the gas-phase oxygen transfer MoO3 + CO → MoO2 + CO2 by PBE0-D3(BJ)//ωB97X-D3(BJ) (remark: the same calculation in ωB97M-V missed its lab check on activation energies; the saddle lies below the separated products; part of the path wasn't followed, so the barrier may be higher) → transition-state enthalpy at 298 K (relative to the separated reactants, singlet path) -69.1 kJ/mol
gas-phase formation of Rh(SiH₃)Cl₂ and HCl from RhCl₃ and SiH₄ by silylation by PBE0-D3(BJ)//ωB97X-D3(BJ) (remark: not checked against measurements; DFT didn't confirm the whole path; a ground state's spin is unsure; part of the path wasn't followed, so the barrier may be higher) → transition-state enthalpy at 298 K (relative to the separated reactants, triplet path) -60.4 kJ/mol
metathesis reaction RhCl₃ + BH₃ → RhHCl₂ + BH₂Cl in the gas phase by CCSD(T)//ωB97X-D3(BJ) (remark: not checked against measurements; a ground state's spin is unsure; part of the path wasn't followed, so the barrier may be higher; its basis overbinds saddles with such heavy atoms, so the barrier is probably too low) → transition-state enthalpy at 298 K (relative to the separated reactants, singlet path, step 2 of 2) -139.3 kJ/mol
gas-phase protolysis Mo(CH2CHCH2)Cp(CO)2 + HCl → MoCpCl(CO)2 + CH3CHCH2 by ωB97M-V//ωB97X-D3(BJ) (remark: this method missed its lab check on activation energies) → transition-state enthalpy at 298 K (relative to the separated reactants, singlet path, step 1 of 2) 75.0 kJ/mol
homogeneous gas reaction in which Ir(CH₂CHCH₂)(CO)₂ oxidatively adds H₂ to afford IrH₂(CH₂CHCH₂)(CO)₂ by PW6B95-D3(BJ)//ωB97X-D3(BJ) (remark: the same calculation in ωB97M-V missed its lab check on activation energies; DFT didn't confirm the whole path) → transition-state enthalpy at 298 K (relative to the separated reactants, singlet path, step 1 of 2) 20.9 kJ/mol
homogeneous gas reaction in which RhCl(PF₃) oxidatively adds SiH₂Cl₂ to afford Rh(SiH₂Cl)Cl₂(PF₃) by CCSD(T)//ωB97X-D3(BJ) (remark: the same calculation in ωB97M-V missed its lab check on activation energies; its basis overbinds saddles with such heavy atoms, so the barrier is probably too low) → transition-state enthalpy at 298 K (relative to the separated reactants, singlet path, step 2 of 2) -102.5 kJ/mol
the gas-phase ligand exchange Ru(C2H5)Cp(CO)2 + SiH3N(CH3)2 → Ru(N(CH3)2)Cp(CO)2 + SiH3CH2CH3 by PBE0-D3(BJ)//ωB97X-D3(BJ) (remark: not checked against measurements; part of the path wasn't followed, so the barrier may be higher) → transition-state enthalpy at 298 K (relative to the separated reactants, singlet path) 233.8 kJ/mol
the gas-phase ligand exchange Rh(CH2CHCH2)(CO)2 + AlCl3 → RhCl(CO)2 + Al(CH2CHCH2)Cl2 by PBE0-D3(BJ)//ωB97X-D3(BJ) (remark: not checked against measurements) → transition-state enthalpy at 298 K (relative to the separated reactants, singlet path, step 1 of 2) -31.2 kJ/mol
the gas-phase ligand exchange MoO2Br2 + BCl3 → MoO2BrCl + BBrCl2 by PBE0-D3(BJ)//ωB97X-D3(BJ) (remark: not checked against measurements) → transition-state enthalpy at 298 K (relative to the separated reactants, singlet path, step 2 of 2) 44.9 kJ/mol
gas-phase oxygen transfer Ru(dmbd)(CO)2 + N2O → RuO(dmbd)(CO)2 + N2, dmbd: 2,3-dimethylbutadiene by PBE0-D3(BJ)//ωB97X-D3(BJ) (remark: the same calculation in ωB97M-V missed its lab check on activation energies; spin-contaminated; part of the path wasn't followed, so the barrier may be higher) → transition-state enthalpy at 298 K (relative to the separated reactants, singlet path) 90.6 kJ/mol
gas-phase protolysis Pt(MeCp)(CH3)3 + HI → Pt(MeCp)(CH3)2I + CH4 by PBE0-D3(BJ)//ωB97X-D3(BJ) (remark: the same calculation in ωB97M-V missed its lab check on activation energies) → transition-state enthalpy at 298 K (relative to the separated reactants, singlet path, step 1 of 2) 64.5 kJ/mol
metathesis reaction RhCl(CO)₂ + SiH(CH₃)₃ → RhH(CO)₂ + SiCl(CH₃)₃ in the gas phase by r2SCAN-D4//ωB97X-D3(BJ) (remark: not checked against measurements) → transition-state enthalpy at 298 K (relative to the separated reactants, singlet path, step 2 of 2) -54.4 kJ/mol